Calculated properties

polar orthorhombic (Pca21) ZrO2 with N on 3.12% of the anion sites and F on 3.12% of the anion sites, stress-free, Zr32O60N2F2 cell, single domain, axis 1 the long one and 3 along the polarization as counted from fluorite / DFT-r2SCAN (remark: not checked against measurements) / d33: -1.2 pm/V / d31: -3.6 pm/V / d32: -2.8 pm/V / d15: -3.7 pm/V / d24: 8.0 pm/V / effective d33,f of a film clamped by its substrate, along c: -3.06 pm/V